DFT results

[GW (G0W0 from r2SCAN)] Bi3 Sb1 Se2 Te4 in Pm: theoretical smallest direct gap = 0.557 eV
[r²SCAN] Ag1 Al15 Ni2 Ti3 in Cm: density of states within about 0.4 eV of the Fermi level = 0.471 states/eV per atom
[optB88-vdW] In4 Ni1 Pd5 in C2/m (remark: doubtful): density of states within about 0.2 eV of the Fermi level = 0.406 states/eV per atom
[DSH] As2 Br2 Mo1 W1 in P3m1, -2% biaxial strain in the (0001) plane: theoretical band gap = 0.9 eV
[PET-OMAD-S (machine-learned potential)] C1 N1 in P-6m2: volume = 6 Å³/atom
[HSE06] Ag2 Ge1 Hg1 Se2 Te2 in Ama2: theoretical band gap = 0.0 eV
[HSE06] Sc2 Se2 Te1 in Immm, +1% biaxial strain in the (001) plane: electron effective mass = 0.53 m_e
[SOGGA] Ni2 Sc2 Zn1 in Immm, at 4 GPa: volume = 15 Å³/atom